Simulation summary

[PBEsol+SOC] Pu2Pt2Sn (space group No. 127): density of states within about 0.2 eV of the Fermi level = 2.538 states/eV per atom, largest spin moment on one atom = 4.517 μB, largest orbital moment on one atom, in size = 2.585 μB
[HSE06 hybrid DFT] Cs2TlCl5 (space group No. 107), +1.5% uniaxial deformation along [110]: theoretical band gap = 3.63 eV
[GGA-PBEsol] V3FeCo4 (space group No. 139), under 7.5 GPa pressure: change in volume = -2.785 %
[rVV10] C2N2Te3 (space group No. 62): mean electron mass = 0.64 electron masses
[GGA-PBEsol] Ga2AlP3 (space group No. 8): volume = 20.2 Å³ per atom
[GGA-PBEsol] ordered Sb2S0.5Se0.5Te2, free-standing 2D crystal, uniaxial strain εxx = -2%, x ∥ shortest lattice vector (remark: doubtful): electron affinity = 4.04 eV
[optB88-vdW] Mo3VS8 (space group Pmm2): density of states within about 0.4 eV of the Fermi level = 0.309 states/eV per atom
[HISS] Ca2Ag8BiSb (space group No. 115), under +4.5% shear between [100] and [001]: theoretical band gap = 0.00 eV